Computed values

Within PBEsol, Si: silicon with 2 B added and 3 Si removed, structure 14d85e is found to have an energy referenced to the starting point of 0.16 eV.